Simulation summary

Calculations on MgMoN2 (P63/mmc) (+4.5% biaxial strain in the (10-10) plane, other dimensions held) with vdW-DF3-opt1 yield an elastic strain energy of 67.30 meV/atom and an average in-plane normal stress (+ tensile, − compressive) of 22.64 GPa.
Calculations on Ge3Se2Te (C2/c) with PBEsol yield a G_Hill of 44.52 GPa, a Hill-averaged Young's modulus of 107.6 GPa, a νH of 0.208, a polycrystalline longitudinal sound velocity of 4.457 km/s, a transverse wave speed cT in a polycrystalline solid of 2.706 km/s and a Debye characteristic temperature from elastic data of 313.4 K.
With r2SCAN, we obtain for BaCa (Pm-3m) (remark: without LO-TO splitting) a highest Γ-point phonon frequency of 126 1/cm.
With r2SCAN, we obtain for Cs3KAu2AsP (Pm) (biaxially strained by +2% in the (001) plane, cell otherwise fixed) an average distance from each atom to its closest neighbor of 3.033 angstrom, a distance from gold to the closest atom in its first coordination shell of 2.389 angstrom and a first-shell Au bond distance (max.) of 2.516 angstrom.
Calculations on Cs2SeN2 (R-3m) with PBEsol yield a Debye characteristic temperature from elastic data of 157.0 K.
With HSE06, we obtain for Sr3Al2As4 (C2/c) a calculated E_gap of 1.8 eV.
With r2SCAN, we obtain for TaNb3Ni2 (Fmm2) a formation enthalpy of -0.2 eV atom⁻¹.
With PET-OMat-S (machine-learned potential), we obtain for Nb7Ge (Pm-3) a polycrystalline longitudinal sound velocity of 5.351 km/s, a transverse wave speed cT in a polycrystalline solid of 2.595 km/s and a Debye characteristic temperature from elastic data of 330.6 K.
With r2SCAN, we obtain for Zn4SSe2Te (Pmm2) a formation enthalpy of -0.8 eV atom⁻¹.
With HSE06, we obtain for MgZrO3 (R-3c) a theoretical density of 4.536 g/cc, an average distance from each atom to its closest neighbor of 1.978 angstrom, a unit-cell parameter a of 5.389 angstrom and a mean Mg-site bond distance (CN = 12) of 2.790 angstrom.
Calculations on Mg4HgZnTe6 (P3m1) with B3LYP yield a bulk modulus K of 35 GPa.
With PET-MAD-S 1.6 (machine-learned potential), we obtain for In2Al4AsPSb4 (Cm) a polycrystalline longitudinal sound velocity of 4.446 km/s, a transverse wave speed cT in a polycrystalline solid of 2.431 km/s and a Debye characteristic temperature from elastic data of 264.3 K.
With PET-OMat-S (machine-learned potential), we obtain for SrLa2Au (P4mm) a cell volume per atom of 35 Å³ per atom.
With LDA, we obtain for In3SbAs2 (I-4m2) a cell volume per atom of 30 Å³ per atom.
With PBEsol+U, we obtain for La2FeAlO6 (I4/m) (+1.5% biaxial strain parallel to (001)) (remark: not the ground state) a largest single-site spin moment (m_max) of 4.258 μB.
Calculations on B2 NiMn (Pm-3m) with MACE-MPA-0 (machine-learned potential) (remark: without LO-TO splitting) yield a highest Γ-point phonon frequency of 222 1/cm.